single Rh adatom at a B-type step on Rh(111) with Mn in every other edge site; transition-state theory on r2SCAN+rVV10 with PBEsol's prefactor (remark: this method missed its lab check on barriers; the adatom is metastable, as it's lower once it enters or rearranges the surface; the added element's arrangement is assumed); rate per path of hopping along the step's foot (25 °C): 63 s⁻¹; rate per path of hopping along the step's foot (100 °C): 7600 s⁻¹; rate per path of hopping along the step's foot (250 °C): 1.8e+06 s⁻¹; rate per path of hopping along the step's foot (400 °C): 3.7e+07 s⁻¹